DFT results

* Zr$_4$RuPd (space group P4/mmm, no. 123), neutral V$_{\mathrm{Pd}}$ center, periodic cell with 24 atoms: HSE06 density of states within about 0.4 eV of the Fermi level 0.647 states/eV per atom
* Fe3Al (space group Fm-3m), Ga substituting for Al, 1 in 8: TM density of states within about 0.4 eV of the Fermi level 0.931 states/eV per atom, spin polarisation near the Fermi level -45.10 %, net spin moment of the cell 52.41 μB, largest spin moment on one atom 2.390 μB
* Mg2CdSc6In3 (space group C2/m): HSE06 density of states within about 0.4 eV of the Fermi level 0.581 states/eV per atom, shear modulus (Hill average) 44.65 GPa, Young's modulus (Hill average) 109.3 GPa, Poisson's ratio (Hill average) 0.224, longitudinal speed of sound in a polycrystal 5.120 km/s, transverse speed of sound in a polycrystal 3.055 km/s
* Ni$_2$Cu$_3$Al$_3$ (space group P$\bar{6}$2m, no. 189), neutral Al$_{\mathrm{Ni}}$ center, periodic cell with 24 atoms: LDA density of states within about 0.4 eV of the Fermi level 0.225 states/eV per atom
* Zr$_5$Ge$_3$ (space group Fmmm, no. 69), Ga$_{\mathrm{Ge}}$ center (9-fold site), 1/12 substitution: PBEsol density of states within about 0.4 eV of the Fermi level 0.916 states/eV per atom
* Cr$_3$Al (space group Pm$\bar{3}$n, no. 223), Pb$_{\mathrm{Al}}$ center, 1/8 substitution: r2SCAN density of states within about 0.4 eV of the Fermi level 0.678 states/eV per atom
* InBi (indium bismuthide) (space group P4/nmm, no. 129), P$_{\mathrm{Bi}}$ center, 1/16 substitution: HSE06 density of states within about 0.4 eV of the Fermi level 0.252 states/eV per atom
* InBi4Se7 (space group P-3m1): HSE06+D3(BJ) (remark: doubtful: the average over energy may be far from the value at the Fermi level itself, and can even change the other way) density of states within about 0.4 eV of the Fermi level 0.229 states/eV per atom
* InAuNiSn (space group P3m1), neutral In interstitial, 36-atom cell: optPBE-vdW density of states within about 0.4 eV of the Fermi level 0.439 states/eV per atom
* PdAu6Cu (space group P4/mmm): LDA density of states within about 0.4 eV of the Fermi level 0.313 states/eV per atom
* TiVAl2 (space group P4/mmm): PBEsol density of states within about 0.4 eV of the Fermi level 0.780 states/eV per atom
* Au$_7$CdAg$_2$ (space group C2/m, no. 12): WC density of states within about 0.4 eV of the Fermi level 0.272 states/eV per atom
* NbPd$_{14}$Au (space group P4/mmm, no. 123): HSE03 density of states within about 0.4 eV of the Fermi level 0.762 states/eV per atom
* Fe5Sn7 (space group I4mm), In substituting for Sn (site 1 of 3), 1 in 21: LDA density of states within about 0.4 eV of the Fermi level 0.748 states/eV per atom, spin polarisation near the Fermi level -29.65 %, net spin moment of the cell 31.7 μB, largest spin moment on one atom 2.385 μB
* Ni$_3$AuC (space group Pm$\bar{3}$m, no. 221): GAM density of states within about 0.4 eV of the Fermi level 0.846 states/eV per atom, spin polarisation near the Fermi level -13.72 %, largest spin moment on one atom 0.229 μB
* ordered HfSe$_{1.4}$Te$_{0.6}$ (space group P3m1, no. 156), neutral V$_{\mathrm{Te}}$ center (site 1 of 3), periodic cell with 45 atoms: rVV10 density of states within about 0.4 eV of the Fermi level 0.326 states/eV per atom
* InGa$_2$Sb$_3$ (space group C2, no. 5): BEEF-vdW density of states within about 0.4 eV of the Fermi level 0.388 states/eV per atom
* LaSnSe (space group P4/nmm, no. 129), neutral Sn$_{\mathrm{La}}$ center, periodic cell with 24 atoms: r2SCAN+SOC density of states within about 0.4 eV of the Fermi level 0.423 states/eV per atom
* Sr$_3$ScTi$_2$O$_9$ (space group P$\bar{3}$m1, no. 164), N$_{\mathrm{O}}$ center (next to 2 Ti), 1/18 substitution: HSE06 (remark: doubtful: the cell isn't fully relaxed) density of states within about 0.4 eV of the Fermi level 0.093 states/eV per atom
* Ti$_7$Co$_6$ (space group R$\bar{3}$m, no. 166), neutral V$_{\mathrm{Ti}}$ center (6-fold site), periodic cell with 52 atoms: HSE06 density of states within about 0.4 eV of the Fermi level 0.711 states/eV per atom
* Ti$_2$TaNi$_2$Al$_5$ (space group P4/mbm, no. 127): r2SCAN density of states within about 0.4 eV of the Fermi level 0.591 states/eV per atom
* ZrPd$_{14}$Bi (space group P4/mmm, no. 123), neutral V$_{\mathrm{Pd}}$ center (site 5 of 5), periodic cell with 32 atoms: r2SCAN+SOC density of states within about 0.4 eV of the Fermi level 0.900 states/eV per atom
* Al5N4As (space group Cm), neutral N vacancy (site 1 of 2), 30-atom cell: r2SCAN density of states within about 0.4 eV of the Fermi level 0.088 states/eV per atom
* PtPd$_3$ (space group I4/mmm, no. 139): r2SCAN+SOC density of states within about 0.4 eV of the Fermi level 1.527 states/eV per atom